First-principles data

Compound & Space group & Case & Method & Remark & Result & experiment \\
\hline
cubic SmBi$_{3}$O$_{6}$ & Pa$\bar{3}$ & (110)-oriented surface & r2SCAN meta-GGA & - & surface formation energy 0.5 J m-2 & - \\
Dy3Ag6Sn5 & Immm & (010) surface & r2SCAN+rVV10 & perhaps lowered by a distortion & surface formation energy 1.1 J m-2 & - \\
C14 Laves phase TaV$_{2}$ & - & - & r2SCAN meta-GGA & - & computed E$_{g}$ 0.0 eV & band gap 0 eV (C14, a metal, no gap) \\
MgCdZn2Te4 & I-4 & (102) surface & r2SCAN meta-GGA & - & surface formation energy 0.3 J m-2 & - \\